Within DFT (r2SCAN), monoclinic Cu2Ba2O3 (C2/m, no. 12) is found to have a mass density of 5.05 g/cm3, an energy relative to the most stable decomposition products of 41 meV per atom and an energy of cohesion of 4.75 eV/atom.